Simulation summary

* thermal molybdenum ALD on Mo(321) with (EtC6H5)2Mo pulsed first and H2O second, doses: 10 Pa for 2 s then 100 Pa for 10 s, with 5 s purges, PhEt: ethylbenzene: a mean-field microkinetic model on optB88-vdW//rev-vdW-DF2 (worse than guessing on published processes) (remark: this model missed its lab check; every site acts as a step edge in the model; the precursor already loosens a ligand as it lands; the model has no sink for the precursor's carbon, so any that stays limits growth; saturation is unsure, as dense layers rebuild the surface; no growth of Mo, with solid MoO2 favoured; that may be false, as this functional puts deposition too far uphill; the lack of growth may be false, as a ligand can't leave in the model) net growth per cycle (GPC) of Mo at 100 °C 0.00 atoms/nm²